{"compound": "Ca2Ir", "space_group": "I4/mcm", "method": "r2SCAN", "reflectivity (450 nm) [%]": 40, "reflectivity (550 nm) [%]": 40, "reflectivity (633 nm) [%]": 44, "reflectivity (650 nm) [%]": 44}
{"compound": "BaSrGa2Si2", "space_group": "No. 164", "method": "r2SCAN", "reflectivity (450 nm) [%]": 41, "reflectivity (550 nm) [%]": 40, "reflectivity (633 nm) [%]": 34, "reflectivity (650 nm) [%]": 33}
{"compound": "Zr3Mn2Au", "space_group": "No. 123", "method": "r2SCAN", "reflectivity (450 nm) [%]": 45, "reflectivity (550 nm) [%]": 54, "reflectivity (633 nm) [%]": 58, "reflectivity (650 nm) [%]": 58}
{"compound": "BaRhIn3Sn", "space_group": "No. 51", "method": "r2SCAN", "reflectivity (450 nm) [%]": 54, "reflectivity (550 nm) [%]": 59, "reflectivity (633 nm) [%]": 60, "reflectivity (650 nm) [%]": 60}